Computed values

When thiophene adsorbed on a-SiO₂ (4.1 OH/nm²) (surface cell area 1.45 nm²) is calculated with r²SCAN+rVV10 (remark: one patch of a glass that a learned potential made; the reference surface relaxed to a lower form; the slab has a lower form), the closest approach of the molecule's C to any surface H atom is 2.20 Å and the net QTAIM (Bader) charge of the adsorbed species is 0.06 e.
When a substitutional tungsten impurity at the ruthenium site in ruthenium monosilicide in Pm3̄m is calculated with PBEsol + defect scattering theory (remark: not checked against measurements; may not be converged with the cell's size), the Δρ_0/c in the dilute limit is 5.76 μΩ cm per at.%.
We ran optB88-vdW//rev-vdW-DF2 on CO2 adsorbed on Ru(0001) precovered with 11.8 O per nm² (1.02 nm² cell) (remark: the same calculation in rev-vdW-DF2 missed its lab check on clean surfaces; it binds differently on the clean surface) and found that its shift in adsorption energy vs. the clean surface (positive if weaker) is 0.16 eV.
When molybdenum in Im3̄m (hydrostatic tensile loading) is calculated with RPBE (remark: not checked against measurements; in r2SCAN an instability sets in before the peak), the ideal hydrostatic tensile strength (first maximum of the true stress) is 40.6 GPa and the mean linear engineering strain at peak stress is 16 %.
We ran r²SCAN on carbon in Fd3̄m (shear plane (111), shear direction [11̄0], remaining stresses zero) and found that its elastic strain energy per atom at a shear strain of 1.4% is 1.8 meV atom⁻¹, its elastic strain energy per atom at a shear strain of 3.5% is 11.3 meV atom⁻¹, its elastic strain energy per atom at a shear strain of 7% is 44.9 meV atom⁻¹, its elastic strain energy per atom at a shear strain of 10.5% is 100.1 meV atom⁻¹, its elastic strain energy per atom at a shear strain of 14% is 175.7 meV atom⁻¹ and its elastic strain energy per atom at a shear strain of 17.5% is 269.9 meV atom⁻¹.
We ran HSE06 on Sn on B's site beside Cl on N's site in free-standing monolayer h-BN (remark: the conduction band edge is a weakly bound state; such values missed their lab check) and found that its donor ionization energy (+1/0) is 4.42 eV and its E_c − ε(0/-1) is 2.09 eV.
When an In atom (bonded to 6 O; 3.98 Å from the defect) at an O vacancy holding two H (charge +2; as one H on metal and a hydroxyl; the missing O was bonded to 2 In and 2 Zn; nearest metals Zn at 1.7 Å, Zn at 1.9 Å, In at 2.9 Å, In at 3.4 Å and Ga at 3.5 Å) in amorphous InGaZnO4 (cooled at 270 K/ps) is calculated with HSE06 on r²SCAN geometries (remark: such values missed their lab check, which had only other elements; a learned potential made the glass; includes a lasting rearrangement of the glass), the quadrupole coupling constant C_Q of ¹¹⁵In is 281 MHz.
We ran transition-state theory on HSE06-D3(BJ)//r²SCAN+rVV10 on the reaction [C6H6N]* + Hf(MeCp)2Me2 → Me* + [C6H6N]Hf(MeCp)2Me (Hf(MeCp)2Me2 = dimethylbis(methylcyclopentadienyl)hafnium) at a full inhibitor layer of aniline (bound by aniline + OH* → C6H6N* + H2O; 4.2 per nm²) on a-HfO₂ (6.7 OH/nm²) (1.19 nm² periodic slab, gas held at 10 Pa) (remark: not checked against measurements; one patch of a glass that a learned potential made; with estimated vibrations) and found that its E_A (Arrhenius) for volatile product desorption at 250 °C is 1.21 eV and its decadic logarithm of the rate constant for release of the gaseous product from the surface in s⁻¹ at 250 °C is 8.2.